Simulation summary

The (100) face of AgSi4 [Fmmm, No. 69] (9.8 Å thick) was studied in PBEsol, where its mean nearest-neighbor separation equals 2.437 Å, its film thickness t from the outermost nuclear positions equals 8.228 Å and its shortest interatomic distance equals 2.358 Å.
Within r2SCAN, a sheet of HfSnPt2S8 is found to have a mean nearest-neighbor separation of 2.429 Å, a vertical distance between the top and bottom atoms of 2.863 Å, a unit cell dimension a of 7.210 Å, a unit-cell parameter b of 12.25 Å, a Hf–neighbour distance averaged over the 6 closest atoms of 2.553 Å and a Sn–neighbour distance averaged over the 6 closest atoms of 2.553 Å.
The (010) surface of PtNiGeSi [P21/m] (3.6 Å film) was studied in PET-OMat-S (machine-learned potential), where its surface energy per unit area equals 0.95 J/m².
Within PBEsol, a substitutional Ru impurity at the Nb site in NbVAs2Cl2 [P2/m, No. 10] (1/4 substitution) is found to have a unit cell dimension a of 5.967 Å, a unit-cell parameter b of 3.135 Å, a c of 6.029 Å, an average nearest-neighbor distance at the 6-coordinate dopant site of 2.452 Å and a relative change in mean atomic volume of -2.971 %.
Within PBEsol, Al4CuZnO8 [F-43m, No. 216] (remark: doubtful) is found to have a N(E) within ~0.4 eV of EF of 0.237 states/eV per atom and a spin polarization around the Fermi energy of -80.58 %.
Within r2SCAN, the (0001) face of hexagonal-diamond Ge (H-terminated 6.6 Å slab) is found to have an E_vac − E_CBM of 3.77 eV.
A neutral Ta-on-Fe antisite defect in FeTaSb [I-4m2, No. 119] ((001) biaxial strain ε = -0.5% (indexed on the ordered crystal's axes), 24 atoms per cell, elemental reference states) was studied in PBEsol, where its formation energy equals 5.62 eV.
SnGe [F-43m] was studied in LDA, where its unit cell dimension a equals 6.057 Å.
NbZr2N3 [Immm, No. 71] was studied in PBE, where its mean atomic volume equals 11.7 Å3/atom.
The neutral Co vacancy in Co2ZnS4 [Fd-3m, No. 227] (vs. pure elements, 28 atoms/cell) was studied in PBE, where its formation energy equals 3.25 eV.
A substitutional Bi impurity at the Mo site in 2H-MoSe2 (1/8 substitution) was studied in PBEsol, where its theoretical E_LUMO − E_HOMO equals 0.000 eV.
Within PBEsol, the (100) face of ThCr2Si2-type Pd2BaAs2 [I4/mmm, No. 139] (6.7 Å thick) is found to have a work function φ of 3.72 eV.
Se substituting for N in Ta2N [P-3m1] (1 in 9) was studied in PW91, where its N(E) within ~0.4 eV of EF equals 0.448 states/eV per atom.
The neutral As vacancy in ZnNaAs [P4/nmm, No. 129] (24-atom host supercell) was studied in revPBE+D3(BJ) (remark: doubtful), where its net spin magnetization integrated over the cell equals 0.000 μ_B and its largest on-site spin moment equals 0.000 μ_B.
The neutral Bi vacancy in Bi2O2Se [I4/mmm, No. 139] (vs. pure elements, 25 atoms/cell) was studied in PET-OMAD-S (machine-learned potential), where its formation energy equals 4.60 eV.
Within PBEsol, a substitutional Pb impurity at the Li site (site 2 of 2) in CdLi2SiGe2 [R3m, No. 160] (1/8 substitution) is found to have a N(E) within ~0.4 eV of EF of 0.267 states/eV per atom.
The (11-20) face of ordered Ta0.5Nb0.5C [P-6m2, No. 187] (4.5 Å thick) was studied in PBEsol, where its surface energy per unit area equals 2.84 J/m².
The (11-20) face of ordered Mg0.5Zn0.5Se [R3m, No. 160] (8.1 Å thick) was studied in r2SCAN (remark: doubtful: it includes the strain energy of another functional's geometry), where its surface energy per unit area equals 0.46 J/m².
Bi3TlK2S6 [C2/m, No. 12] was studied in PBEsol (remark: doubtful: it relaxed to a cell whose proportions differ from the given one's by over 8%), where its formation energy per atom equals -0.71 eV atom⁻¹.
The (100) face of FeB-type HfSi (10.3 Å thick) was studied in LDA, where its N(E) within ~0.2 eV of EF equals 0.566 states/eV per atom.
Within PBE+D3, ordered Ga0.25Al0.75As [P-3m1, No. 164] is found to have a N(E) within ~0.4 eV of EF of 0.304 states/eV per atom.
Within r2SCAN, the neutral O vacancy (site 2 of 6) in BiMg2Sb3O12 [Cmm2, No. 35] (36-atom host supercell) is found to have an average outward displacement of the defect's nearest neighbors of 0.026 Å and a maximum displacement of a host atom from its unrelaxed position of 0.262 Å.
The (010) face of Hg3CdZn2Te6 [Cm, No. 8] (20.1 Å thick) was studied in r2SCAN, where its IP equals 5.22 eV.
WHfTe8 [P422, No. 89] was studied in PET-OMat-S (machine-learned potential), where its Hill-averaged shear modulus GH equals 14.88 GPa, its Young's modulus E in the Hill approximation equals 37.62 GPa, its stiffness matrix element C11 equals 56.66 GPa, its stiffness matrix element C12 equals 9.31 GPa, its stiffness matrix element C13 equals 11.20 GPa and its stiffness matrix element C33 equals 63.09 GPa.
MoTiTe4 [P-6m2, No. 187] was studied in rev-vdW-DF2, where its unit cell dimension a equals 3.625 Å and its c equals 13.75 Å.
Within r2SCAN, MoSiC2 [P3m1, No. 156] is found to have a formation energy per atom of 0.21 eV atom⁻¹.
A sheet of 2H-NbS2 [P63/mmc] (1 layer) was studied in PBE+D2, where its work function φ equals 6.05 eV.
Within PBEsol, Hg substituting for Al in RhCuAl2 [P4/mmm] (1 in 16) is found to have a substitution energy of 1.64 eV.
Zr3Te2S [R32, No. 155] was studied in LDA, where its mean atomic volume equals 21.1 Å3/atom.
Ni2PtFe [Pmmm, No. 47] was studied in EAM (force field), where its mean atomic volume equals 11.5 Å3/atom.
Pt5Ni3GeSi7 [Pm, No. 6] was studied in r2SCAN, where its mean atomic volume equals 14.1 Å3/atom.
The (110) face of PdFeV2 [P4/mmm, No. 123] (3.8 Å thick) was studied in PBE (remark: doubtful), where its surface energy per unit area equals 2.24 J/m².